Within rev-vdW-DF2//r2SCAN+rVV10, the reaction SiHCl3(g) → SiCl3* + H* (dissociative adsorption) at the two atoms of one dimer (bare Ge and bare Ge) on otherwise H-covered Si(001)-2×1 (2.36 nm² cell) (remark: r2SCAN+rVV10 missed its lab check on barriers) is found to have a surface reaction barrier from the adsorbed reactant, E_act of 0.59 eV, a ΔE‡ measured from the infinitely separated reactants of 0.23 eV, an activation energy for the back reaction of 1.93 eV and an energetic span of the reaction path (largest rise from any state to a later one) of 0.59 eV. Within RPBE ΔSCF on r2SCAN+rVV10 geometries, a surface Ti atom (bonded to 5 N, and to O of the adsorbate; 0.1 Å above the adsorbate-free surface's top heavy atom) beside intact adsorbed benzaldehyde on bare (100) face of TiN (adsorption density 0.86 nm⁻²) (remark: its lab check passed, but had no case like this) is found to have a ΔE_B(Ti 2p3/2) relative to the substrate line of 0.62 eV.